Simulation summary

Sc3Ni2IrAl3 (space group P-62m, #189), Ir-193 Moessbauer spectrometry by r2SCAN meta-GGA → electric quadrupole splitting at the iridium nucleus 0.84 mm/s, Vzz(Ir) 5.46 ×10²¹ V/m², EFG asymmetry parameter η at the Ir site 0.00
CoIrPt14 (space group Amm2, #38), Ir-193 Moessbauer spectrometry by r2SCAN meta-GGA → electric quadrupole splitting at the iridium nucleus 0.43 mm/s, Vzz(Ir) 2.52 ×10²¹ V/m², EFG asymmetry parameter η at the Ir site 0.81
Fr3Rb2AuSb2 (space group R-3m, #166), Au-197 Moessbauer spectrometry by r2SCAN+rVV10 → electric quadrupole splitting at the gold nucleus -5.42 mm/s, Vzz(Au) -51.1 ×10²¹ V/m², EFG asymmetry parameter η at the Au site 0.00
CuAuIn (space group Imma), 197Au Mössbauer spectrum by r2SCAN meta-GGA → electric quadrupole splitting at the gold nucleus -2.98 mm/s, Vzz(Au) -28.0 ×10²¹ V/m², EFG asymmetry parameter η at the Au site 0.10
Ca4AuIn3 (space group P4/mmm, #123), Au-197 Moessbauer spectrometry by r2SCAN meta-GGA → electric quadrupole splitting at the gold nucleus -0.33 mm/s, Vzz(Au) -3.10 ×10²¹ V/m², EFG asymmetry parameter η at the Au site 0.00
Co3Ir (space group P63/mmc), 193Ir Mössbauer spectrum by r2SCAN meta-GGA → electric quadrupole splitting at the iridium nucleus 0.04 mm/s, Vzz(Ir) 0.29 ×10²¹ V/m², EFG asymmetry parameter η at the Ir site 0.00
MgAu2Al (space group P63/mmc, #194), Au-197 Moessbauer spectrometry by r2SCAN meta-GGA → electric quadrupole splitting at the gold nucleus -0.78 mm/s, Vzz(Au) -7.39 ×10²¹ V/m², EFG asymmetry parameter η at the Au site 0.00
Sc4IrAg3 (space group P4/mmm), 193Ir Mössbauer spectrum by r2SCAN meta-GGA → electric quadrupole splitting at the iridium nucleus -0.52 mm/s, Vzz(Ir) -3.35 ×10²¹ V/m², EFG asymmetry parameter η at the Ir site 0.00